First-principles data

Task: estimate the scalar-relativistic r2SCAN result for an isolated neutral Li–O atom pair (energies in the center-of-mass system, collision at zero impact parameter, lowest state found) (remark: not checked against measurements).
Answer: classical turning point at 1 eV 1.088 Å, classical turning point at 3 eV 1.024 Å, classical turning point at 10 eV 0.884 Å, classical turning point at 30 eV 0.670 Å, classical turning point at 100 eV 0.4309 Å and classical turning point at 300 eV 0.2824 Å

Task: estimate the scalar-relativistic LDA result for an isolated neutral He–Ag atom pair (energies in the center-of-mass system, collision at zero impact parameter, lowest state found) (remark: not checked against measurements).
Answer: classical turning point at 1000 eV 0.2752 Å and classical turning point at 3000 eV 0.1552 Å